Calculated properties

[r2SCAN] NbZr2Si2 in Cmmm: mean energy for a set of vacant lattice sites = 2.89 eV
[r2SCAN] Ti5Si4 in Pnma: mean energy for a set of vacant lattice sites = 2.16 eV
[r2SCAN] BeNiNb4Ta4Si2 in P4: mean energy for a set of vacant lattice sites = 2.86 eV
[r2SCAN] CoMn3Ti2 in P63/mmc: mean energy for a set of vacant lattice sites = 2.15 eV
[r2SCAN+rVV10] GaGe2Bi in I-42d: mean energy for a set of vacant lattice sites = 1.06 eV
[r2SCAN] Tc2Nb2Sc in R-3m: mean energy for a set of vacant lattice sites = 3.07 eV
[r2SCAN] NbMo3Co4Si4 in P1: mean energy for a set of vacant lattice sites = 2.22 eV
[r2SCAN] Sn4Y5 in P63/mcm: mean energy for a set of vacant lattice sites = 0.55 eV
[r2SCAN] Zr6GeSb in P-4: mean energy for a set of vacant lattice sites = 1.82 eV
[r2SCAN] WIr2 in Cmcm: mean energy for a set of vacant lattice sites = 2.83 eV
[r2SCAN] Zr2VSi2 in P4/mbm: mean energy for a set of vacant lattice sites = 2.56 eV
[PBEsol] ScFe2 in Fd-3m: mean energy for a set of vacant lattice sites = 2.79 eV
[r2SCAN] Al16Nb8ThLa3 in I4/mmm: mean energy for a set of vacant lattice sites = 1.91 eV
[r2SCAN] Os2LaGe2 in I4/mmm: mean energy for a set of vacant lattice sites = 2.12 eV
[r2SCAN] Ho2ZrRu2Si3 in Cmcm: mean energy for a set of vacant lattice sites = 2.30 eV
[r2SCAN] Al9Ir3Sc2 in C2/c: mean energy for a set of vacant lattice sites = 2.29 eV
[r2SCAN] Cu2NiTi in Pmmn: mean energy for a set of vacant lattice sites = 1.56 eV
[r2SCAN] Al6Mo3Si4 in P63/mmc: mean energy for a set of vacant lattice sites = 1.03 eV
[r2SCAN] Fe7Zr4Si in Pnnm: mean energy for a set of vacant lattice sites = 2.80 eV
[r2SCAN] Ru2Nb2Ti3 in R-3m: mean energy for a set of vacant lattice sites = 1.91 eV
[r2SCAN] Al4ZnNb10 in P2/m: mean energy for a set of vacant lattice sites = 2.70 eV
[r2SCAN] Zr3Sc2Ge5 in Cmcm: mean energy for a set of vacant lattice sites = 1.78 eV
[r2SCAN] RuMo3TaTi2 in Pnma: mean energy for a set of vacant lattice sites = 3.06 eV
[PBEsol] MoSc2Si2 in P4/mbm: mean energy for a set of vacant lattice sites = 2.89 eV
[r2SCAN] AlPt5Y in P4/mmm: mean energy for a set of vacant lattice sites = 1.13 eV
[r2SCAN] Ti2Si in P-62m: mean energy for a set of vacant lattice sites = 2.20 eV
[r2SCAN] RuCoCaSi2 in I-4m2: mean energy for a set of vacant lattice sites = 2.35 eV
[r2SCAN] Sc3Mg2Zr2Nb4Al9 in R3m: mean energy for a set of vacant lattice sites = 2.06 eV
[PBEsol] Ca2NiSi3 in Fddd: mean energy for a set of vacant lattice sites = 2.15 eV
[r2SCAN+rVV10] ZnY5Sb3 in P63/mcm: mean energy for a set of vacant lattice sites = 0.98 eV
[r2SCAN] AlFe3Nb2 in P63/mmc: mean energy for a set of vacant lattice sites = 2.77 eV
[r2SCAN] MnCo6Al5 in Cmmm: mean energy for a set of vacant lattice sites = 1.55 eV